Simulation summary

Crystal  Space group  experiment  Functional  Result
Sc4C2SbAs  P-6m2  -  PBEsol  elastic modulus C33 205.0 GPa; elastic modulus C44 65.50 GPa; VRH Poisson's ratio 0.272; longitudinal sound velocity vl (polycrystalline) 6.194 km/s; isotropic aggregate VS 3.467 km/s; elastic Debye temperature θD 449.8 K
SnSc2  P6_3/mmc  -  PBEsol  elastic modulus C33 154.2 GPa; elastic modulus C44 42.08 GPa; orientationally averaged unscreened plasma frequency 3.253 eV; ωp (basal plane) 2.388 eV; intraband plasma energy for polarisation parallel to the c axis 4.511 eV; ρ0λ averaged over transport directions 11.73 10⁻¹⁶ Ω m²
BeCN2  I-4m2  -  LDA  elastic modulus C33 498.3 GPa; elastic modulus C44 4.79 GPa; VRH Poisson's ratio 0.382
Tl3Ga3S3Te2Se  P31m  -  rVV10  elastic modulus C33 31.46 GPa; elastic modulus C44 10.66 GPa; VRH Poisson's ratio 0.313
CdSnAg2Cl6  R3  -  LDA  elastic modulus C33 47.33 GPa; elastic modulus C44 5.97 GPa; VRH Poisson's ratio 0.456; longitudinal sound velocity vl (polycrystalline) 3.512 km/s; isotropic aggregate VS 0.996 km/s; elastic Debye temperature θD 118.7 K
Ga2Ag3Ca  P6/mmm  -  PBEsol  elastic modulus C33 141.0 GPa; elastic modulus C44 34.48 GPa; orientationally averaged unscreened plasma frequency 5.452 eV; ωp (basal plane) 4.571 eV; intraband plasma energy for polarisation parallel to the c axis 6.883 eV; ρ0λ averaged over transport directions 13.44 10⁻¹⁶ Ω m²
TaV2SiC4  P3m1  -  PBEsol  elastic modulus C33 348.1 GPa; elastic modulus C44 59.70 GPa; VRH Poisson's ratio 0.334; longitudinal sound velocity vl (polycrystalline) 7.075 km/s; isotropic aggregate VS 3.533 km/s; elastic Debye temperature θD 521.4 K
ZrSi4C5  I-4  -  GFN1-xTB (tight binding)  elastic modulus C33 262.1 GPa; elastic modulus C44 104.8 GPa; VRH Poisson's ratio 0.311; longitudinal sound velocity vl (polycrystalline) 8.967 km/s; isotropic aggregate VS 4.692 km/s; elastic Debye temperature θD 681.0 K
Ti6GaSn2  P-62m  -  PBEsol  elastic modulus C33 145.6 GPa; elastic modulus C44 76.88 GPa; VRH Poisson's ratio 0.292; longitudinal sound velocity vl (polycrystalline) 5.677 km/s; isotropic aggregate VS 3.075 km/s; elastic Debye temperature θD 392.0 K
Ba3Al2WO9  P-3m1  -  PBEsol  elastic modulus C33 333.3 GPa; elastic modulus C44 65.19 GPa; VRH Poisson's ratio 0.289; longitudinal sound velocity vl (polycrystalline) 5.977 km/s; isotropic aggregate VS 3.257 km/s; elastic Debye temperature θD 469.9 K
ordered In0.6Ga0.4Sb  R3m  -  PBEsol  elastic modulus C33 88.04 GPa; elastic modulus C44 21.00 GPa; VRH Poisson's ratio 0.283; empirical Vickers hardness estimate 3.489 GPa; longitudinal sound velocity vl (polycrystalline) 3.678 km/s; isotropic aggregate VS 2.025 km/s
WCaO4  I4_1/a  C33 125 GPa (scheelite, single crystal, 298 K), C44 34 GPa (single crystal, 293 K), Poisson's ratio 0.31 (tetragonal, 293 K, Hill average of single-crystal elastic constants), longitudinal speed of sound 4.553 km/s (tetragonal, 295 K, Hill average of measured adiabatic single-crystal elastic constants), transverse speed of sound 2.465 km/s (tetragonal, 295 K, Hill average of single-crystal elastic constants), Debye temperature 246.5 K (from elastic constants extrapolated to 0 K, counting 2 ions (Ca, WO4) per formula unit)  PBEsol  elastic modulus C33 128.6 GPa; elastic modulus C44 27.99 GPa; VRH Poisson's ratio 0.342; longitudinal sound velocity vl (polycrystalline) 4.396 km/s; isotropic aggregate VS 2.152 km/s; elastic Debye temperature θD 307.3 K
KSrSb  P4/nmm  -  PBEsol  elastic modulus C33 28.62 GPa; elastic modulus C44 2.95 GPa; median energy of optical transitions 3.101 eV; VRH Poisson's ratio 0.335; longitudinal sound velocity vl (polycrystalline) 2.736 km/s; isotropic aggregate VS 1.362 km/s
VCu2Te4  P-42m  -  rVV10  elastic modulus C33 33.21 GPa; elastic modulus C44 5.18 GPa; maximum zone-centre vibrational frequency of the computational cell 298.3 cm^-1; VRH Poisson's ratio 0.347
CuNb2Zr2  I4/mmm  -  PBEsol  elastic modulus C33 159.0 GPa; elastic modulus C44 44.11 GPa; orientationally averaged unscreened plasma frequency 4.631 eV; ωp (basal plane) 5.160 eV; intraband plasma energy for polarisation parallel to the c axis 3.330 eV; ρ0λ averaged over transport directions 9.146 10⁻¹⁶ Ω m²
AlNb2Zr  P4/mmm  -  HSE06  elastic modulus C33 219.0 GPa; elastic modulus C44 66.63 GPa; VRH Poisson's ratio 0.280; longitudinal sound velocity vl (polycrystalline) 5.640 km/s; isotropic aggregate VS 3.116 km/s; elastic Debye temperature θD 389.7 K
Os2YGeAs  I4mm  -  PBEsol  elastic modulus C33 264.6 GPa; elastic modulus C44 69.33 GPa; VRH Poisson's ratio 0.300; longitudinal sound velocity vl (polycrystalline) 4.814 km/s; isotropic aggregate VS 2.573 km/s; elastic Debye temperature θD 330.1 K
V2NSb  P6_3/mmc  -  PBEsol  elastic modulus C33 274.1 GPa; elastic modulus C44 20.60 GPa; VRH Poisson's ratio 0.404; longitudinal sound velocity vl (polycrystalline) 5.014 km/s; isotropic aggregate VS 2.015 km/s; elastic Debye temperature θD 288.7 K
AgIrTi4  P4/mmm  -  PBEsol  elastic modulus C33 178.8 GPa; elastic modulus C44 96.00 GPa; orientationally averaged unscreened plasma frequency 3.424 eV; ωp (basal plane) 3.670 eV; intraband plasma energy for polarisation parallel to the c axis 2.869 eV; ρ0λ averaged over transport directions 15.88 10⁻¹⁶ Ω m²
ZrSc2N2  R-3m  -  PBEsol  elastic modulus C33 254.3 GPa; elastic modulus C44 10.56 GPa; ωp (basal plane) 2.992 eV; ρ0λ averaged over transport directions 30.23 10⁻¹⁶ Ω m²; basal-plane ρλ 23.71 10⁻¹⁶ Ω m²; ρλ along the c-axis 67.12 10⁻¹⁶ Ω m²
Li2RbSbBr6  R-3  -  vdW-DF-cx  elastic modulus C33 22.17 GPa; elastic modulus C44 6.10 GPa; VRH Poisson's ratio 0.290; longitudinal sound velocity vl (polycrystalline) 2.745 km/s; isotropic aggregate VS 1.493 km/s; elastic Debye temperature θD 155.7 K
Hf8Fe3Ni  P422  -  PBEsol  elastic modulus C33 224.1 GPa; elastic modulus C44 35.08 GPa; VRH Poisson's ratio 0.377; longitudinal sound velocity vl (polycrystalline) 3.860 km/s; isotropic aggregate VS 1.715 km/s; elastic Debye temperature θD 221.9 K
TaCo2B2  I4/mmm  -  PBEsol  elastic modulus C33 551.3 GPa; elastic modulus C44 215.2 GPa; VRH Poisson's ratio 0.244; longitudinal sound velocity vl (polycrystalline) 7.149 km/s; isotropic aggregate VS 4.162 km/s; elastic Debye temperature θD 651.2 K
AuMgBa  P4/nmm  -  PBEsol  elastic modulus C33 21.21 GPa; elastic modulus C44 14.14 GPa; orientationally averaged unscreened plasma frequency 4.130 eV; ωp (basal plane) 4.597 eV; intraband plasma energy for polarisation parallel to the c axis 2.983 eV; ρ0λ averaged over transport directions 14.86 10⁻¹⁶ Ω m²